First-principles data

formula	symmetry	functional	remark	result
CoIn₃Sc₃Sn₂	P-62m	DFT-r2SCAN	-	theoretical band gap 0.00 eV
CsI₃V	P6₃/mmc	r2SCAN+U+rVV10	-	number of electrons in occupied 5p states per Cs atom 6.0; DOS-weighted average of E − E_VBM over occupied Cs 5p states -8.11 eV; number of electrons in occupied 3d states per V atom 3.7; DOS-weighted average of E − E_VBM over occupied V 3d states -0.81 eV; number of electrons in occupied 5p states per I atom 5.5; DOS-weighted average of E − E_VBM over occupied I 5p states -2.13 eV
Rb2KScF6	P21/c	DFT-r2SCAN	-	ratio of bulk modulus to shear modulus 2.76; speed of longitudinal sound waves 4.12 km/s; transverse speed of sound 2.04 km/s; v_m 2.29 km/s; T_D 259 K; theoretical minimum κ_L 0.66 W/m-K
C4H12I4PtS2	P21/c	r2SCAN+rVV10	-	theoretical SOC-corrected minimum direct gap 1.24 eV
B₂Ir₃Sc	P6/mmm	DFT-r2SCAN	-	number of electrons in occupied 3d states per Sc atom 1.8; barycentre of the filled part of the Sc 3d band referenced to the Fermi energy -2.45 eV; number of electrons in occupied 5d states per Ir atom 7.8; barycentre of the filled part of the Ir 5d band referenced to the Fermi energy -4.18 eV; number of electrons in occupied 2p states per B atom 2.6; barycentre of the filled part of the B 2p band referenced to the Fermi energy -5.74 eV
S₅Sc₆Se	C2/m	DFT-r2SCAN	-	Sc-3d N(E_F) per eV per Sc atom 0.81; Se-4p N(E_F) per eV per Se atom 0.069; S-3p N(E_F) per eV per S atom 0.053
As₃PSi₂Zn₂	C2	GW (G0W0 from r2SCAN)	-	theoretical min. direct gap 1.95 eV; QP renormalization factor Z_VBM 0.78; QP weight at the CBM 0.80; theoretical band gap in the presence of spin-orbit coupling 1.90 eV; theoretical SOC-corrected minimum direct gap 1.90 eV
Cu₃STe	P2₁/m	r2SCAN+rVV10	-	density of states at the Fermi level 0.55 per eV per atom
AgIrScZr	F-43m	DFT-r2SCAN	-	enthalpy of formation -0.58 eV per atom
Bi₂SrTe₄	Cmcm	r2SCAN+rVV10 shifted to the HSE06 gap	-	long-wavelength refractive index 4.14; high-frequency dielectric constant ε_∞ 17.2; index of refraction n for 589 nm light 5.61; long-wavelength birefringence 0.448; birefringence at 589 nm 0.102; energy at which direct absorption first reaches 1 per micrometre 1.25 eV
CuI₃	P-1	r2SCAN+rVV10	-	enthalpy of formation -0.09 eV per atom
Br₂FGa	Pnna	r2SCAN+rVV10	-	mean Bader charge on gallium atoms 1.68 e; mean Bader charge on bromine atoms -0.46 e; mean Bader charge on fluorine atoms -0.76 e
Ge₂Sb₂Y₅	Cmce	r2SCAN+rVV10	-	Im ε_inter at ħω = 0.5 eV 27; Im ε_inter at ħω = 0.75 eV 17; Im ε_inter at ħω = 1 eV 18; Im ε_inter at ħω = 1.25 eV 12; Im ε_inter at ħω = 1.5 eV 13; Im ε_inter at ħω = 2 eV 16
Ag₂Ca₂Ge₂Sr	R-3m	DFT-r2SCAN	-	Im ε_inter at ħω = 0.5 eV 1.2; Im ε_inter at ħω = 0.75 eV 1.0; Im ε_inter at ħω = 1 eV 5.4; Im ε_inter at ħω = 1.25 eV 10; Im ε_inter at ħω = 1.5 eV 7.9; Im ε_inter at ħω = 2 eV 16
KRbSeSiTe₂	C2/m	r2SCAN+rVV10	-	mean Bader charge on rubidium atoms 0.81 e; mean Bader charge on potassium atoms 0.82 e; mean Bader charge on silicon atoms 1.34 e; mean Bader charge on tellurium atoms -0.83 e; mean Bader charge on selenium atoms -1.31 e
Cl₄CsPu	P2₁/c	r2SCAN+rVV10	-	volume 33.3 Å³ per atom
C10H6CdN12	I41/amd	r2SCAN+rVV10	-	crystal density 2.00 g/cm3
Ni₂Sn	P6₃/mmc	DFT-r2SCAN	-	stiffness matrix element C11 255 GPa; stiffness matrix element C12 187 GPa; stiffness matrix element C13 77.5 GPa; stiffness matrix element C33 302 GPa; stiffness matrix element C44 30.0 GPa
Fe₅HfTi₄	P4/mmm	DFT-r2SCAN	-	number of electrons in occupied 5d states per Hf atom 3.2; barycentre of the filled part of the Hf 5d band referenced to the Fermi energy -2.90 eV; number of electrons in occupied 3d states per Ti atom 2.9; barycentre of the filled part of the Ti 3d band referenced to the Fermi energy -2.43 eV; number of electrons in occupied 3d states per Fe atom 7.0; barycentre of the filled part of the Fe 3d band referenced to the Fermi energy -2.05 eV
ClCuF₁₀	P2₁/c	r2SCAN+rVV10 shifted to the HSE06 gap	-	energy at which direct absorption first reaches 10 per micrometre 2.02 eV; maximum theoretical PV efficiency for a 0.5-micrometer-thick absorber (direct absorption only) 23.2 %
Ba₃GeO₄	Pmn2₁	DFT-HSE06	-	theoretical band gap 3.59 eV
BiRhSr	P2₁/c	r2SCAN+rVV10	-	average volume of strontium atoms by Bader partitioning 20.8 Å^3; average volume of rhodium atoms by Bader partitioning 26.9 Å^3; average volume of bismuth atoms by Bader partitioning 33.8 Å^3
C₄K₃N₄O₂Tc	P-1	DFT-HSE06	-	theoretical min. direct gap 3.90 eV; theoretical band gap in the presence of spin-orbit coupling 3.88 eV
IrAl2	Cmcm	DFT-r2SCAN	-	Fermi-level density of states g(E_F) in the presence of SOC 0.18 per eV per atom; E_coh (SOC) 5.39 eV per atom
Sr3CoPtO6	C2/c	r2SCAN+U	-	magnetic moment on the cobalt atom 2.61 Bohr magnetons
BiInPd₆	P4/mmm	DFT-r2SCAN	metallic, and in good metals electrons carry most of the heat	ratio of bulk modulus to shear modulus 2.84; speed of longitudinal sound waves 4.32 km/s; transverse speed of sound 2.11 km/s; v_m 2.37 km/s; T_D 277 K; theoretical minimum κ_L 0.73 W/m-K
C₅H₇Cl₃O	P2₁/c	r2SCAN+rVV10	-	number of electrons in occupied 2p states per C atom 2.8; DOS-weighted average of E − E_VBM over occupied C 2p states -4.70 eV; number of electrons in occupied 1s states per H atom 0.7; DOS-weighted average of E − E_VBM over occupied H 1s states -5.68 eV; number of electrons in occupied 2p states per O atom 4.6; DOS-weighted average of E − E_VBM over occupied O 2p states -3.57 eV
Ag₄CaSr	Imm2	DFT-r2SCAN	-	R at λ = 450 nm 68 %; R at λ = 550 nm 72 %; R at λ = 633 nm 66 %; R at λ = 650 nm 65 %
AgF₃OTe	P4₂/n	DFT-r2SCAN	-	volume 14.8 Å³ per atom
La2InN3	C2/c	DFT-r2SCAN	-	theoretical min. direct gap 2.05 eV
Fr2BiCuCl6	Fm-3m	DFT-HSE06	-	theoretical band gap 2.10 eV
botallackite (dicopper chloride trihydroxide)	-	r2SCAN+rVV10	-	B_0 50 GPa